Computed values

ThAsF (P4/nmm, no. 129) / hybrid DFT (HSE06) / calculated band gap: 0.00 eV